First-principles data

wurtzite InSb
functional: r2SCAN+rVV10
density ρ: 5.67 g/cm³
energy relative to competing phases: 9 meV/atom
crystal binding energy relative to isolated atoms: 2.91 eV atom⁻¹
experiment: InSb (F-43m): cohesive energy = 523 kJ/mol (298 K, enthalpy of atomization at 25 C); InSb (zincblende, F-43m): density = 5780 kg/m³ (298 K)